Within PBE0-D3(BJ)/SMD//B3LYP-D4, the aqueous reaction H3PO4 + Si(OH)3(OSiF3) → Si(OH)3(OP(O)(OH)2) + SiF3(OH) (undissociated molecules at 1 mol/L in pure water, no explicit solvent) (remark: checked against only a few measurements) is found to have a G(products) − G(reactants) at 25 °C of 6.8 kJ/mol.